r²SCAN+rVV10 predicts that the reaction La-O + HBr → La-Br + H-O of one molecule with one La-O bond in amorphous La2Si2O7 (at one 2.64 Å bond picked for a low product, with the attacked La bonded to 9 O, and the leaving O to 3 La at angles of 95° and 138° to the bond) (remark: a learned potential made the glass) has a calculated gap of the cell at Γ (before the molecule comes) of 4.59 eV.